Simulation summary

Formula & Symmetry & Case & Method & Result \\
\hline
PbAt2 & Cmc21 & - & r²SCAN+rVV10 & volume 45 Å³/atom \\
RhCu$_{2}$In & I$\bar{4}$m2, #119 & (1 0 0) surface, 7.8 Å film & DFT (r2SCAN) & calculated band gap 0.0 eV \\
Mg$_{6}$AuZn & I4/mmm, #139 & (1 0 0) surface, 6.8 Å film & vdW-DF-C09 & density of states within about 0.2 eV of the Fermi level 0.377 states/eV per atom \\
InSbTe2 & - & As substituting for Te (5-fold site) in a sheet, 1 in 16 & hybrid DFT (HSE06) & work function 4.0 eV \\